DFT results

zinc blende InP (F-43m), Cu-on-In substitution, ground-state configuration in each charge state; HSE; ΔE^f (q = 0, hydrostatic, ΔV/V_0 = -1.5%): -110 meV; ΔE^f (q = 0, hydrostatic, ΔV/V_0 = +1.5%): 102 meV; strain-induced change in formation energy of the defect in charge state 0, most favourable orientation, (001) biaxial strain of -2%: -276 meV; strain-induced change in formation energy of the defect in charge state 0, most favourable orientation, (001) biaxial strain of +2%: 59 meV; ΔE_form (-1% strain, uniaxial stress ∥ [110], q = 0, most stable orientation): -61 meV; ΔE_form (+1% strain, uniaxial stress ∥ [110], q = 0, most stable orientation): -11 meV
bare Pt(111), reaction Ru(tmm)(CO)3 → Ru(tmm)(CO)2* + CO* (Ru(tmm)(CO)3 = tricarbonyl(trimethylenemethane)ruthenium), 1.07 nm² cell, gas at 10 Pa; transition-state theory on optB88-vdW//r2SCAN+rVV10 (remark: r2SCAN+rVV10 missed its lab check on sticking probabilities; its electronic state is in doubt; the adsorbed molecule has a nearly broken bond; the product can fall back, so it assumes a further step that takes 1 s); lg(r_net / s⁻¹) per site, competing pathways excluded, T = 150 °C: 0.4; lg(r_net / s⁻¹) per site, competing pathways excluded, T = 250 °C: 0.7; lg(r_net / s⁻¹) per site, competing pathways excluded, T = 350 °C: 0.9; lg(r_net / s⁻¹) per site, competing pathways excluded, T = 450 °C: 1.0
clean amorphous HfO2 surface, etch step NF3(g) → 2 F (each on 1 Hf) + NF (on 1 O) (NF3 breaking its N-F bond), 1.19 nm^2 surface supercell; transition-state theory on HSE06-D3(BJ)//r2SCAN+rVV10 (remark: not checked against measurements; one patch of a glass that a learned potential made); log10 r (r in s⁻¹ per free site) from the gas phase at 1 Torr, 25 °C: 2.6; log10 r (r in s⁻¹ per free site) from the gas phase at 1 Torr, 250 °C: 2.2; log10 r (r in s⁻¹ per free site) from the gas phase at 1 Torr, 600 °C: 2.1; log10 k_ads→TS (s⁻¹) at 25 °C, adsorbed state as reactant: 6.8; log10 k_ads→TS (s⁻¹) at 250 °C, adsorbed state as reactant: 9.3; log10 k_ads→TS (s⁻¹) at 600 °C, adsorbed state as reactant: 10.6
electron attachment to an isolated Si5H12 molecule with dissociation into neutral Si(SiH3)3 and the SiH3⁻ anion; ωB97M-V//ωB97X-D3(BJ) (remark: not checked against measurements); thermochemical threshold at 0 K: 1.71 eV